Simulation summary

r2SCAN+D3(BJ) predicts that Ti₃S₄Te₂ (C2/m) has an electronic density of states near the Fermi level (within about 0.4 eV) of 0.341 states/eV per atom, a Voigt–Reuss–Hill shear modulus of 21.17 GPa, a modulus of elasticity (Hill average) of 51.24 GPa and a ν (Hill average) of 0.210.

HSE06 predicts that Ti4Ta3MoC6 (P1) has an electronic density of states near the Fermi level (within about 0.4 eV) of 0.285 states/eV per atom and a ΔH_mix relative to Ti₂Ta₂C₃ (C2/m) and Ti₂Mo₂C₃ (C2/m) of 2.889 meV atom⁻¹.

r2SCAN+rVV10 gives a neutral Mg-on-Au antisite (site 3 of 5) in MgMnAu14 (P4/mmm) (32-atom cell) an electronic density of states near the Fermi level (within about 0.4 eV) of 0.291 states/eV per atom, a spin polarization near the Fermi level of -7.47 %, a total magnetization of the cell of 9.249 μB and a largest on-site spin moment of 4.470 μB.

HISS gives SrCu intermetallic (Pnma) an electronic density of states near the Fermi level (within about 0.4 eV) of 0.474 states/eV per atom.

PBEsol gives the point defect In(Si) in Ta₂Si (tantalum silicide) (I4/mcm) (1 in 8) an electronic density of states near the Fermi level (within about 0.4 eV) of 0.607 states/eV per atom.

PBEsol predicts that Sn₂SSeTe₂ (C2/m) has an electronic density of states near the Fermi level (within about 0.4 eV) of 0.322 states/eV per atom.

r2SCAN+SOC gives Sc₈C₃Se₄O (R3̄m) an electronic density of states near the Fermi level (within about 0.4 eV) of 0.284 states/eV per atom.

HSE06 gives Zr₂TaAu₂ intermetallic (I4/mmm) an electronic density of states near the Fermi level (within about 0.4 eV) of 0.718 states/eV per atom.

rVV10 gives Na₂TcI₆ (sodium technetium iodide) (R3̄) an electronic density of states near the Fermi level (within about 0.4 eV) of 0.850 states/eV per atom.

HSE06 gives the point defect Hf(Ta) in Ta₂Nb₂Ru intermetallic (I4/mmm) (1 in 10) an electronic density of states near the Fermi level (within about 0.4 eV) of 0.514 states/eV per atom.

r2SCAN predicts that the point defect Cr(In) (site 1 of 2) in In₃Te₄ (indium telluride) (R3̄m) (1 in 12) has an electronic density of states near the Fermi level (within about 0.4 eV) of 0.257 states/eV per atom, a spin polarization near the Fermi level of 15.11 %, a total magnetization of the cell of 4.113 μB and a largest on-site spin moment of 3.731 μB.

r2SCAN+rVV10 gives N substituting for O (4-fold site) in FeCu3O6 (Cmmm) (1 in 18) (remark: not the ground state) an electronic density of states near the Fermi level (within about 0.4 eV) of 0.356 states/eV per atom, a spin polarization near the Fermi level of -19.55 %, a total magnetization of the cell of 15.97 μB and a largest on-site spin moment of 3.328 μB.

HSE06 gives the point defect Sn(Cu) in Cu₂Al₃ intermetallic (P3̄m1) (1 in 12) an electronic density of states near the Fermi level (within about 0.4 eV) of 0.230 states/eV per atom.

HSE06 gives the point defect v(Ru)⁰ (site 2 of 2) in Ti₆Ru₇Al₁₆ intermetallic (Fm3̄m) (29-atom cell) an electronic density of states near the Fermi level (within about 0.4 eV) of 0.454 states/eV per atom.

optB88-vdW predicts that the point defect Sn(Ge) (6-fold site) in ZrRh₆Ge₄ (zirconium rhodium germanide) (P6̄m2) (12.5% Sn) has an electronic density of states near the Fermi level (within about 0.4 eV) of 0.482 states/eV per atom.

optPBE-vdW gives the point defect Bi(Nb) in Nb₄O₅ (niobium oxide) (P4₂/nmc) (1 in 16) an electronic density of states near the Fermi level (within about 0.4 eV) of 0.347 states/eV per atom.

rev-vdW-DF2 predicts that Ni₂Al₃ intermetallic (I4/mmm) has an electronic density of states near the Fermi level (within about 0.4 eV) of 0.273 states/eV per atom.

HSE06 predicts that CoCu₃Al₆ intermetallic (P3m1) has an electronic density of states near the Fermi level (within about 0.4 eV) of 0.152 states/eV per atom.

optB88-vdW predicts that La₄PtPd₃ intermetallic (Pmm2) has an electronic density of states near the Fermi level (within about 0.4 eV) of 0.780 states/eV per atom.

LDA gives a neutral Au interstitial in PdAu3Al (C2/m) (30-atom cell) an electronic density of states near the Fermi level (within about 0.4 eV) of 0.301 states/eV per atom.

optPBE-vdW predicts that a neutral Pt-on-Ni antisite (site 4 of 8) in FePtPd2Ni12 (Pmm2) (32-atom cell) has an electronic density of states near the Fermi level (within about 0.4 eV) of 1.438 states/eV per atom, a spin polarization near the Fermi level of -57.87 % and a largest on-site spin moment of 2.852 μB.

HSE06 predicts that a neutral In-on-Pt antisite in Pt3In8Ga (Pm-3m) (24-atom cell) has an electronic density of states near the Fermi level (within about 0.4 eV) of 0.266 states/eV per atom.

vdW-DF-cx predicts that a neutral Mg vacancy (next to 2 Mg and 6 Pd) in Mg4Pd3 (R-3) (28-atom cell) has an electronic density of states near the Fermi level (within about 0.4 eV) of 0.396 states/eV per atom.

LDA gives C11b Cr₂Al an electronic density of states near the Fermi level (within about 0.4 eV) of 0.797 states/eV per atom.

HSE06 predicts that the point defect Pt(Ge) in orthorhombic Cu₂GeSe₃ (Imm2) (1 in 5) has an electronic density of states near the Fermi level (within about 0.4 eV) of 0.147 states/eV per atom.

PBEsol gives a neutral Ni vacancy in γ′-Ni3Al (Pm-3m) (32-atom cell) an electronic density of states near the Fermi level (within about 0.4 eV) of 1.030 states/eV per atom, a spin polarization near the Fermi level of -19.63 %, a total magnetization of the cell of 4.345 μB and a largest on-site spin moment of 0.248 μB.

r2SCAN+rVV10 predicts that the point defect v(Ga)⁰ in MnGaGe (manganese gallium germanide) (I4/mmm) (30-atom cell) has an electronic density of states near the Fermi level (within about 0.4 eV) of 0.487 states/eV per atom, a spin polarization near the Fermi level of -23.17 %, a total magnetization of the cell of 31.41 μB and a largest on-site spin moment of 3.402 μB.

PBEsol gives the point defect Cu(Au) in PdAu intermetallic (C2/m) (1 in 18) an electronic density of states near the Fermi level (within about 0.4 eV) of 0.952 states/eV per atom.

PBEsol predicts that the point defect Mn(Zr)⁰ in ZrNbMn₄ intermetallic (F4̄3m) (24-atom cell) has an electronic density of states near the Fermi level (within about 0.4 eV) of 1.372 states/eV per atom, a spin polarization near the Fermi level of 9.37 %, a total magnetization of the cell of 13.23 μB and a largest on-site spin moment of 3.083 μB.

HISS predicts that the point defect v(Si)⁰ in Ti₈PdSi₂Sb₄ (C2) (30-atom cell) has an electronic density of states near the Fermi level (within about 0.4 eV) of 0.571 states/eV per atom.

PBEsol gives Sr₃Ga₂As₄ (strontium gallium arsenide) (C2/m) an electronic density of states near the Fermi level (within about 0.4 eV) of 0.119 states/eV per atom.

LDA gives IrIn₂O₆ (iridium indium oxide) (P4₂/mnm) an electronic density of states near the Fermi level (within about 0.4 eV) of 0.481 states/eV per atom and a largest on-site spin moment of 0.000 μB.